Computed values

HSE06 run on monoclinic BiSrO3 (space group P2_1/c) finished: calculated E_g (direct) = 2.03 eV
HSE06+D3 run on monoclinic AlIn7Sb24S48 (space group Cm) finished: atomic volume = 24.3 Å^3/atom